First-principles data

According to HSE06, Al₄Si₃N₈ (space group R3m) has a calculated smallest direct gap of 2.68 eV, a theoretical density of 3.26 g cm⁻³ and a formation energy ΔEcp relative to the most competing phases of 276 meV/atom.

At the HSE06 level, Zr3TiNb4O12N4 (space group Cm) shows a clamped-ion dielectric permittivity ε(∞) of 5.60, a frequency of the lowest Γ-point optical mode of 23 cm^-1 and a highest Γ-point phonon frequency including LO–TO splitting of 918 cm^-1.

At the r²SCAN level, Rb₁₀Pt₉S₁₄ (rubidium platinum sulfide) (space group R3m) shows a theoretical density of 5.45 g cm⁻³, a formation energy ΔEcp relative to the most competing phases of 80 meV/atom and a cohesive energy of 3.92 eV atom⁻¹.

According to r²SCAN, KNaAu4 (space group F-43m) has a lowest principal plasma energy of 5.30 eV, a middle principal plasma frequency normalised by the highest of 1, a flat-surface solar absorptance of 34 %, a T_vis (daylight, 10 nm thick film) of 59 %, a negative of the ratio of the real to the imaginary part of the permittivity at 633 nm of 1.98 and a R(633 nm) of 78 %.